First-principles data

[r2SCAN+rVV10//rev-vdW-DF2] CN* dissociation to C* and N* on Ru(0001) at a precoverage of 3.9 CN nm⁻², periodic surface cell of 1.02 square nanometres (remark: the same calculation in rev-vdW-DF2 missed its lab check on clean surfaces' barriers): intrinsic activation energy of the surface step, from the adsorbed reactant = 1.55 eV, reverse barrier height, Eb,rev, from products at infinite separation on the surface = 2.20 eV, ETS(covered) − ETS(clean), both relative to the gas phase = 0.68 eV